With r2SCAN+rVV10, we obtain for wurtzite AlN with 8.33% In on the cation sublattice ((0001)-oriented film at +1% biaxial strain, single Al44In4N48 special quasirandom structure) an average Bader charge per Al atom of 2.50 e, an average Bader charge per In atom of 1.56 e and an average Bader charge per N atom of -2.42 e.
With RPBE//r2SCAN+rVV10, we obtain for the reaction C5H14NSi* + NH3 → SiMe3(NMe2) + NH2* at a full inhibitor layer of (dimethylamino)trimethylsilane (bound by SiMe3(NMe2) → SiC5H14N* + ½ H2; 2.0 per nm²) on clean W(110) surface (in-plane cell area 1.48 nm²) (remark: r2SCAN+rVV10 missed its lab check on layers' densities and losses; includes a rearrangement of the surface) an ETS − EIS, with the adsorbed state as initial state (IS) of 1.60 eV.
Calculations on the Si vacancy next to an O interstitial in beta-trisilicon tetranitride (energetically preferred configuration in each charge state) with DD-r2SCAN (remark: the supercell may bias an open shell's anisotropy; not checked against measurements) yield a change in formation energy per unit tensile biaxial strain in the (001) plane for charge state -3 with the Fermi level at the valence band maximum of -142 meV/%, a minimum ∂E_form/∂ε over orientations, uniaxial tension along [100] with lateral relaxation, charge state -3, Fermi level at Ev of -77 meV/% and a maximum strain derivative of the defect formation energy over orientations, uniaxial tension along [100], charge state -3, Fermi level at the VBM of 1 meV/%.
Calculations on an H atom (of a hydroxyl; nearest O at 0.982 and 1.81 Å; its O has In at 2.10 Å (which has 5 O), In at 2.24 Å (6 O)) at interstitial H (charge -1; as a hydroxyl; nearest metals In at 2.5 Å, In at 2.5 Å, In at 2.8 Å, In at 3.0 Å and In at 3.1 Å) in non-crystalline In-Ga oxide of metal composition In:Ga = 3:1 with HSE06 on r2SCAN geometries (remark: such values missed their lab check, which had only other elements; a learned potential made the glass; it may ionize in a larger cell; metals trap two of the electrons, and in HSE06 such forms are almost never as stable as charge +1; includes a lasting rearrangement of the glass) yield a ²H NMR quadrupolar coupling parameter C_Q of 0.240 MHz and an asymmetry parameter of the nuclear quadrupole interaction of 0.10.